Calculated properties

Crystal & Symmetry & Functional & Bulk modulus [GPa] \\
\hline
Mg$_{3}$CdO$_{4}$ & #156 & PBEsol & 113 \\
Ga$_{2}$S$_{2}$Te & #109 & r²SCAN & 30 \\
V$_{2}$Pt$_{3}$Zn & #123 & SevenNet-l3i5 (machine-learned potential) & 209 \\
CdHgSTe & #25 & PET-MAD-S 1.6 (machine-learned potential) & 47 \\
ZrAgPdAl & #216 & PBEsol & 147 \\
Na$_{2}$LiNbS$_{4}$ & #111 & PET-OMat-S (machine-learned potential) & 10 \\
CuPdAg4 & Pmmm & HSE06 & 104 \\
MgZn3Se4 & P-43m & WC & 52 \\
Zr$_{2}$AgZn & #25 & PBEsol & 112 \\
SrZnCuGe$_{2}$ & #119 & PET-OMAD-S (machine-learned potential) & 69 \\
NbV3C4 & Pm-3m & HSE06 & 335 \\
In$_{5}$Ga$_{2}$Sb$_{3}$As$_{4}$ & #160 & PET-OMAD-S (machine-learned potential) & 49 \\